Calculated properties

formula; system; functional; remark; reaction energy for uptake of the ligand [eV]
amorphous HfO2 with 6.7 F per nm²; reaction Hf* + F* + HI(g) → HfI* + HF(g) at a top Hf atom (originally bonded to 5 F and 1 O), 1.19 nm² cell; HSE06-D3(BJ)//r2SCAN+rVV10; "not checked against measurements; one patch of a glass that a learned potential made; the surface is metastable, as it has a lower form"; -0.02
clean anatase TiO2(101); reaction Ti(hfac)3* + Hhfac(g) → Ti(hfac)4* + H* (on O) at a top Ti atom (originally bonded to 5 O), 1.55 nm^2 surface supercell; ωB97M-V//r2SCAN+rVV10; "not checked against measurements; a state may be metastable; crowded by its periodic images"; -0.33
β-ZrF4(100) with one added ZrF4 unit; reaction Zr(hfac)* + F* + Hhfac(g) → Zr(hfac)2* + HF(g) at the added Zr atom (originally bonded to 6 F), 1.54 nm^2 surface supercell; rev-vdW-DF2//r2SCAN+rVV10; not checked against measurements; -0.21
clean MgO(100) slab; reaction Mg(tfac)* + Htfac(g) → Mg(tfac)2* + H* (on O) (tfac = trifluoroacetylacetonate) at a top Mg atom (originally bonded to 5 O), 1.41 nm^2 surface supercell; r2SCAN+rVV10; "not checked against measurements; a state may be metastable; crowded by its periodic images"; -1.35
SnF4(001); reaction SnCl* + F* + SiCl4(g) → SnCl2* + SiFCl3(g) at a top Sn atom (originally bonded to 6 F), 1.65 nm² cell; ωB97M-V//r2SCAN+rVV10; "not checked against measurements; a state may be metastable"; -0.13
α-AlF3(01-12) (CN = 5 site); reaction Al(NMe2)* + F* + HNMe2(g) → Al(NMe2)2* + HF(g) at a top Al atom (originally bonded to 5 F), 1.92 nm^2 surface supercell; r2SCAN+rVV10; "not checked against measurements; a state may be metastable"; 1.79
HfF4(100) + 1 HfF4 unit; reaction Hf* + pyridine(g) → Hf(py)* (py = pyridine) at the added Hf atom (originally bonded to 6 F), 1.52 nm^2 surface supercell; HSE06-D3(BJ)//r2SCAN+rVV10; not checked against measurements; -1.70
Cu(111) with an adatom; reaction Cu* + CH3COOH(g) → Cu(CH3COO)* + 0.5 H2(g) at the added Cu atom (originally bonded to 3 Cu), 1.37 nm^2 surface supercell; RPBE//r2SCAN+rVV10; not checked against measurements; -0.25